First-principles data

According to r²SCAN, rhombohedral SnVSe2 in R-3m has a V/N of 23.4 Å^3/atom.